Simulation summary

## clean tetragonal W2N(001) with the β-Mo2N structure, ordered monolayer of the amine C12H27N (R-NH2 → RNH2*, R = dodecyl), Γ = 3.64 molecules nm⁻², 2/cell
r2SCAN+rVV10 on rev-vdW-DF2 geometries results
remark: this kind of calculation missed its lab check; such changes were mostly too negative
ΔΦ: -2.21 eV

## H-terminated (111) face of diamond, one H on every top C atom, ordered monolayer of the alkene C8H8 (C-H* + R-CH=CH2 → C-CH2CH2R*, R = phenyl), Γ = 3.65 molecules nm⁻², 1/cell
BEEF-vdW on rev-vdW-DF2 geometries results
remark: this kind of calculation missed its lab check; such changes were mostly too negative
change in work function after coating, taken as the vacuum-level step with band bending neglected: -0.04 eV

## pristine Ir(111), ordered monolayer of the amine C12H27N (R-NH2 → RNH2*, R = dodecyl), Γ = 3.93 molecules nm⁻², 1/cell
rev-vdW-DF2 results
remark: this kind of calculation missed its lab check; such changes were mostly too negative
ΔΦ: -3.12 eV

## β-Ga2O3, clean (010) surface, ordered monolayer of the thiol C8H18S (R-SH → RS* + H*, R = octyl, H* on a surface anion), Γ = 4.37 molecules nm⁻², 3/cell
rev-vdW-DF2 results
remark: this kind of calculation missed its lab check; such changes were mostly too negative
change in work function after coating, taken as the vacuum-level step with band bending neglected: -1.44 eV

## bare RuAl(110), ordered monolayer of the alkyne C10H18 (R-C≡CH → RCC* + ½ H2, R = octyl), 3.99 molecules per nm², 1 per cell
rev-vdW-DF2 results
remark: this kind of calculation missed its lab check; r2SCAN+rVV10's magnetism here may be an artefact; such changes were mostly too negative
ΔΦ: -0.76 eV

## pristine Rh(111), ordered monolayer of the alkyne C8H6 (R-C≡CH → RCC* + ½ H2, R = phenyl), Γ = 4.02 molecules nm⁻², 2/cell
rev-vdW-DF2 results
remark: this kind of calculation missed its lab check; such changes were mostly too negative
ΔΦ: -1.47 eV

## pristine Ag(111), ordered monolayer of the phosphonic acid C4H11O3P (R-PO(OH)2 → RPO3* + H2, R = butyl), Γ = 3.47 molecules nm⁻², 1/cell
BEEF-vdW on rev-vdW-DF2 geometries results
remark: this kind of calculation missed its lab check; such changes were mostly too negative
ΔΦ: 0.37 eV

## Si(111), with one OH on each top Si atom, ordered monolayer of the aminosilane C14H16F17NSi (O-H* + R-SiMe2(NMe2) → O-SiMe2R* + HNMe2, R = 1H,1H,2H,2H-perfluorodecyl), 3.13 molecules per nm², 2 per cell
r2SCAN+rVV10 on rev-vdW-DF2 geometries results
remark: this kind of calculation missed its lab check; such changes were mostly too negative
change in work function after coating, taken as the vacuum-level step with band bending neglected: 0.78 eV

## adsorbate-free monoclinic HfO2(001) surface, ordered monolayer of the thiol C7H8S (R-SH → RS* + H*, R = benzyl, H* on a surface anion), Γ = 2.53 molecules nm⁻², 2/cell
optB88-vdW on rev-vdW-DF2 geometries results
remark: this kind of calculation missed its lab check; such changes were mostly too negative; the surface may rebuild to a lower form; includes a rearrangement of the surface
change in work function after coating, taken as the vacuum-level step with band bending neglected: -0.60 eV

## adsorbate-free monoclinic ZrO2(-111) surface, ordered monolayer of the phosphonic acid C12H11O3P (R-PO(OH)2 → RPO3H* + H*, R = biphenyl-4-yl, H* on a surface anion), Γ = 4.51 molecules nm⁻², 2/cell
r2SCAN+rVV10 on rev-vdW-DF2 geometries results
remark: this kind of calculation missed its lab check; such changes were mostly too negative; a proton has passed between the heads, so the equation gives their average form
change in work function after coating, taken as the vacuum-level step with band bending neglected: -1.31 eV

## bare rutile TiO2(110), ordered monolayer of the thiol C2H6S (R-SH → RS* + H*, R = ethyl, H* on a surface anion), Γ = 5.23 molecules nm⁻², 2/cell
BEEF-vdW on rev-vdW-DF2 geometries results
remark: this kind of calculation missed its lab check; sensitive to the slab's thickness; such changes were mostly too negative; not every molecule is bonded to the surface; protons moved, so the layer isn't quite the equation's product
change in work function after coating, taken as the vacuum-level step with band bending neglected: -0.25 eV

## bare hexagonal La2O3(0001), ordered monolayer of the phosphonic acid C6H7O3P (R-PO(OH)2 → RPO3H* + H*, R = phenyl, H* on a surface anion), Γ = 3.74 molecules nm⁻², 2/cell
rev-vdW-DF2 results
remark: this kind of calculation missed its lab check; such changes were mostly too negative; protons moved, so the layer isn't quite the equation's product; includes a rearrangement of the surface
change in work function after coating, taken as the vacuum-level step with band bending neglected: -0.26 eV

## bare AlN(10-10) surface, ordered monolayer of the carboxylic acid C5H10O2 (R-COOH → RCOO* + H*, R = butyl, H* on a surface anion), Γ = 4.32 molecules nm⁻², 2/cell
BEEF-vdW on rev-vdW-DF2 geometries results
remark: this kind of calculation missed its lab check; such changes were mostly too negative
change in work function after coating, taken as the vacuum-level step with band bending neglected: -0.68 eV

## bare WC(0001), ending in W, ordered monolayer of the carboxylic acid C7H6O2 (R-COOH → RCOO* + ½ H2, R = phenyl), 3.9 molecules per nm², 2 per cell
rev-vdW-DF2 results
remark: this kind of calculation missed its lab check; such changes were mostly too negative; a carboxylate has bent over, and binds through its carbon too; a ring has leant over, and binds through its carbons
ΔΦ: -1.43 eV

## bare tetragonal SrTiO3(001), TiO2-ended, ordered monolayer of the phosphonic acid C12H27O3P (R-PO(OH)2 → RPO3H* + H*, R = dodecyl, H* on a surface anion), Γ = 4.95 molecules nm⁻², 3/cell
BEEF-vdW on rev-vdW-DF2 geometries results
remark: this kind of calculation missed its lab check; such changes were mostly too negative; a proton has passed between the heads, so the equation gives their average form
change in work function after coating, taken as the vacuum-level step with band bending neglected: -0.68 eV

## pristine W(110), ordered monolayer of the phosphonic acid C6H2F5O3P (R-PO(OH)2 → RPO3H* + ½ H2, R = pentafluorophenyl), Γ = 4.04 molecules nm⁻², 2/cell
BEEF-vdW on rev-vdW-DF2 geometries results
remark: this kind of calculation missed its lab check; such changes were mostly too negative
ΔΦ: -0.98 eV

## pristine Ta(110), ordered monolayer of the sulfonic acid C10H5F17O3S (R-SO3H → RSO3* + ½ H2, R = 1H,1H,2H,2H-perfluorodecyl), Γ = 3.26 molecules nm⁻², 1/cell
optB88-vdW on rev-vdW-DF2 geometries results
remark: this kind of calculation missed its lab check; such changes were mostly too negative; noisy by about 0.05 eV
ΔΦ: -1.32 eV

## adsorbate-free wurtzite-structure ZnO(10-10), ordered monolayer of the thiol C11H24S (R-SH → RS* + H*, R = undecyl, H* on a surface anion), Γ = 2.98 molecules nm⁻², 1/cell
optB88-vdW on rev-vdW-DF2 geometries results
remark: this kind of calculation missed its lab check; such changes were mostly too negative
change in work function after coating, taken as the vacuum-level step with band bending neglected: -1.15 eV

## bare Ni(111), ordered monolayer of C6H6O (R-OH → RO* + ½ H2, R = phenyl), 3.21 molecules per nm², 1 per cell
r2SCAN+rVV10 on rev-vdW-DF2 geometries results
remark: this kind of calculation missed its lab check; such changes were mostly too negative
ΔΦ: -1.42 eV

## pristine Al(111), ordered monolayer of the amine C10H6F17N (R-NH2 → RNH2*, R = 1H,1H,2H,2H-perfluorodecyl), Γ = 2.42 molecules nm⁻², 1/cell
BEEF-vdW on rev-vdW-DF2 geometries results
remark: this kind of calculation missed its lab check; such changes were mostly too negative; a thicker slab binds a little more weakly
ΔΦ: -1.15 eV

## bare Au(111), ordered monolayer of the carboxylic acid C13H10O2 (R-COOH → RCOO* + ½ H2, R = biphenyl-4-yl), 3.43 molecules per nm², 1 per cell
optB88-vdW on rev-vdW-DF2 geometries results
remark: this kind of calculation missed its lab check; such changes were mostly too negative; noisy by about 0.05 eV; without the herringbone reconstruction
ΔΦ: -0.61 eV

## bare TiN(100) surface, ordered monolayer of the thiol C6H5F9S (R-SH → RS* + ½ H2, R = 1H,1H,2H,2H-perfluorohexyl), Γ = 3.74 molecules nm⁻², 2/cell
r2SCAN+rVV10 on rev-vdW-DF2 geometries results
remark: this kind of calculation missed its lab check; such changes were mostly too negative
ΔΦ: 2.71 eV

## clean (1-102) facet of α-phase Al2O3, ordered monolayer of the carboxylic acid C9H18O2 (R-COOH → RCOO* + H*, R = octyl, H* on a surface anion), Γ = 4.11 molecules nm⁻², 1/cell
BEEF-vdW on rev-vdW-DF2 geometries results
remark: this kind of calculation missed its lab check; such changes were mostly too negative
change in work function after coating, taken as the vacuum-level step with band bending neglected: -1.36 eV

## bare GaN(10-10) surface, ordered monolayer of the thiol C11H24OS (R-SH → RS* + H*, R = 11-hydroxyundecyl, H* on a surface anion), Γ = 2.43 molecules nm⁻², 2/cell
BEEF-vdW on rev-vdW-DF2 geometries results
remark: this kind of calculation missed its lab check; such changes were mostly too negative
change in work function after coating, taken as the vacuum-level step with band bending neglected: -0.07 eV

## pristine Ru(0001), ordered monolayer of the thiol C6H5F9S (R-SH → RS* + ½ H2, R = 1H,1H,2H,2H-perfluorohexyl), Γ = 2.27 molecules nm⁻², 1/cell
r2SCAN+rVV10 on rev-vdW-DF2 geometries results
remark: this kind of calculation missed its lab check; such changes were mostly too negative
ΔΦ: -1.12 eV

## bare rutile SnO2(110), ordered monolayer of the phosphonic acid C8H19O3P (R-PO(OH)2 → RPO3H* + H*, R = octyl, H* on a surface anion), Γ = 3.11 molecules nm⁻², 2/cell
BEEF-vdW on rev-vdW-DF2 geometries results
remark: this kind of calculation missed its lab check; sensitive to the slab's thickness; such changes were mostly too negative; a proton has passed between the heads, so the equation gives their average form
change in work function after coating, taken as the vacuum-level step with band bending neglected: -1.31 eV

## bare NiAl(110) surface, ordered monolayer of the sulfonic acid C12H26O3S (R-SO3H → RSO3* + ½ H2, R = dodecyl), Γ = 3.46 molecules nm⁻², 2/cell
r2SCAN+rVV10 on rev-vdW-DF2 geometries results
remark: this kind of calculation missed its lab check; such changes were mostly too negative
ΔΦ: -0.73 eV

## bare θ-TaN(0001), ending in Ta, ordered monolayer of the thiol C18H38S (R-SH → RS* + ½ H2, R = octadecyl), 4.48 molecules per nm², 1 per cell
r2SCAN+rVV10 on rev-vdW-DF2 geometries results
remark: this kind of calculation missed its lab check; such changes were mostly too negative
ΔΦ: -2.07 eV

## bare rutile GeO2(110), ordered monolayer of the sulfonic acid C8H18O3S (R-SO3H → RSO3* + H*, R = octyl, H* on a surface anion), Γ = 3.74 molecules nm⁻², 2/cell
rev-vdW-DF2 results
remark: this kind of calculation missed its lab check; sensitive to the slab's thickness; such changes were mostly too negative
change in work function after coating, taken as the vacuum-level step with band bending neglected: -1.57 eV

## bare MgO(100) surface, ordered monolayer of the phosphonic acid C12H27O3P (R-PO(OH)2 → RPO3H* + H*, R = dodecyl, H* on a surface anion), Γ = 4.55 molecules nm⁻², 2/cell
r2SCAN+rVV10 on rev-vdW-DF2 geometries results
remark: this kind of calculation missed its lab check; such changes were mostly too negative; protons moved, so the layer isn't quite the equation's product; the molecules pull a cation off the surface, and may etch it
change in work function after coating, taken as the vacuum-level step with band bending neglected: 0.17 eV

## bare Co(0001), ordered monolayer of the sulfonic acid C6H6O3S (R-SO3H → RSO3* + ½ H2, R = phenyl), 3.17 molecules per nm², 1 per cell
optB88-vdW on rev-vdW-DF2 geometries results
remark: this kind of calculation missed its lab check; such changes were mostly too negative; noisy by about 0.05 eV
ΔΦ: -0.54 eV

## pristine Cu(110), ordered monolayer of the amine C8H19N (R-NH2 → RNH2*, R = octyl), Γ = 3.72 molecules nm⁻², 1/cell
r2SCAN+rVV10 on rev-vdW-DF2 geometries results
remark: this kind of calculation missed its lab check; such changes were mostly too negative; a thicker slab binds a little more weakly
ΔΦ: -2.11 eV